r²SCAN predicts that ZnAlAsSe (Pmm2) has an enthalpy of formation of -0.7 eV/atom.
r2SCAN+U predicts that MgMnSnO4 (Imma) has an enthalpy of formation of -2.3 eV/atom.